Ti₃Ge in No. 223, neutral Ti on the Ge site (TiGe), 32-atom host supercell by r2SCAN+SOC -> density of states N(E) averaged over approximately EF ± 0.4 eV 1.263 states/eV per atom
BaMo₂F₈ in No. 71, neutral interstitial Cu (Cuᵢ), 33-atom host supercell by HSE06 (remark: not the ground state) -> calculated largest spacing between adjacent energy levels near the Fermi level 2.750 eV, calculated occupied-unoccupied gap 2.750 eV, net spin magnetisation per cell 19 Bohr magnetons, max. atomic spin moment ms 2.345 Bohr magnetons
Sn2GeTe4 in P-1 by MS0 -> density of states N(E) averaged over approximately EF ± 0.4 eV 0.385 states/eV per atom
(110) Fe₅Ir surface in No. 123, 7.9-Å-thick slab by HISS -> calculated electronic band gap 0.00 eV
(110) SrCa₂Al surface in No. 123, 5.3-Å-thick slab by r²SCAN -> mean nearest-neighbor separation 3.350 angstrom, z_max − z_min of the slab's atomic positions 3.061 angstrom, minimum interatomic distance 3.104 angstrom
4H-Ge by HSE06 -> calculated direct band gap 0.618 eV
HfVSe3Te in Cm, sheet, 2 layers by HISS (remark: doubtful: this k-mesh is coarse for a metal) -> vacuum work function 6.09 eV
ScZnGaAl in No. 47 by LDA -> density of states N(E) averaged over approximately EF ± 0.4 eV 0.326 states/eV per atom
(100) Pd₂CuIn surface in No. 139, 4.1-Å-thick slab by r²SCAN -> specific surface energy 1.43 J m⁻²
TaCu2Al in P4/mmm, (110) surface, 10.1 Å film by LDA -> vacuum work function 4.61 eV
CsAuTe in No. 51 by r2SCAN+D4+SOC (remark: doubtful: it includes the strain energy of another functional's geometry) -> heat of formation -0.77 eV atom⁻¹
YSeO₃F in No. 14, S at the Se position (SSe), substituted fraction x = 1/4 by SevenNet-l3i5 (machine-learned potential) -> substitution energy E_sub -0.87 eV